Ba2TeSe2 [I4/mmm, no. 139]
functional: LDA
hole effective mass (harmonic mean over directions): 0.603 mₑ
median of the optical transition energies: 3.762 eV

CuLaF6 [R-3m, no. 166]
functional: GGA-PBEsol
remark: doubtful
hole effective mass (harmonic mean over directions): 1.500 mₑ

InMg2SbO6 [R3, no. 146]
functional: HSE
remark: doubtful
hole effective mass (harmonic mean over directions): 2.963 mₑ

CaHfNb2O8 [I-4m2]
functional: r²SCAN
hole effective mass (harmonic mean over directions): 1.603 mₑ
median of the optical transition energies: 8.376 eV

C20Br14N4 [P-1], at 3 GPa
functional: r²SCAN
remark: doubtful
hole effective mass (harmonic mean over directions): 1.974 mₑ

strontium peroxide (SrO2) [Pnma, no. 62], under an applied pressure of 10 GPa
functional: rMS-RPBEl
remark: doubtful
hole effective mass (harmonic mean over directions): 2.019 mₑ

SnInNaF6 [P312, no. 149]
functional: TASK
hole effective mass (harmonic mean over directions): 1.829 mₑ

MoLi3O3Br3 [R3, no. 146]
functional: GGA-PBEsol
remark: doubtful
hole effective mass (harmonic mean over directions): 0.669 mₑ

cinnabar (HgS) [P3221]
functional: r²SCAN+D3(BJ)
hole effective mass (harmonic mean over directions): 1.189 mₑ

TaLaMg2O6 [R-3, no. 148], +3% [11-20] uniaxial strain
functional: HSE
remark: doubtful
hole effective mass (harmonic mean over directions): 2.477 mₑ

ZnCd2MgTe4 [P3m1, no. 156]
functional: GGA-PBEsol
hole effective mass (harmonic mean over directions): 0.228 mₑ

B2Al4As5P [P3m1, no. 156]
functional: r²SCAN
hole effective mass (harmonic mean over directions): 0.279 mₑ
G_H: 54.10 GPa
E_VRH: 134.7 GPa
elastic stiffness constant C11: 157.9 GPa
elastic stiffness constant C12: 48.86 GPa